Computed values

## Pnma TiSi(001) on Cc Cu2SnS3(010)
r²SCAN+rVV10 with HSE06 band edges results
remark: this method failed a lab check: a barrier's change between two metals on one substrate
barrier height ΦBn: -0.107 eV
barrier height ΦBp: 0.709 eV

## Pb(001) on In2O3(110) (bixbyite structure)
r²SCAN+rVV10 with HSE06 band edges results
barrier height ΦBn: -0.209 eV

## WSi2 on Si(110), with segregated Te
r²SCAN with HSE06 band edges results
remark: this method failed a lab check: a barrier's change on adding atoms
barrier height ΦBn: 0.144 eV
barrier height ΦBp: 0.975 eV

## cubic NdSe(100) on top of tetragonal KN₃(001)
r²SCAN+rVV10 with HSE06 band edges results
remark: this method failed a lab check: a barrier's change between two metals on one substrate; 4f levels left out
barrier height ΦBn: 0.890 eV
barrier height ΦBp: 4.63 eV